Calculated properties

MnFe2Ga3 in #123
functional: DFT-r2SCAN
volume: 13.2 Å³ per atom

cesium tetrachlorochromate(II) in #139
functional: DFT-r2SCAN
elongation of the equilibrium shape: 1
flatness of the equilibrium shape: 2.3
share of the equilibrium shape on its main form of face: 45 %
mean surface energy of the equilibrium shape: 0.13 J/m²
formation energy of a 5 nm particle: -1.917 eV per atom
share of the equilibrium shape on {001}: 45.1 %